DFT results

compound	space group	functional	result
Y4Mn3Al5	P-6m2, hexagonal	r²SCAN	heat of formation -0.4 eV per atom
MoIrAl3	P2_13, cubic	r²SCAN	ρ 7.94 g/cm3; energy relative to competing phases 343 meV/atom; cohesive energy 5.02 eV per atom; N(EF) 0.34 per eV per atom